With DFT-r2SCAN, we obtain for orthorhombic Ca2HgF6 (space group Immm, #71) ((001) biaxial strain, ε = -2.4%) a longest distance from F to its first shell of neighbours of 2.787 Å and a strain normal to the (001) plane of 2.558 %.
Calculations on rhombohedral Ga3Al2PAs4 (space group R3m, #160) with DFT-PBEsol yield a formation energy of -0.38 eV per atom.